[r2SCAN] hexagonal LaMgRh3Si (P-6m2, no. 187): net moment = 0.00 μB per atom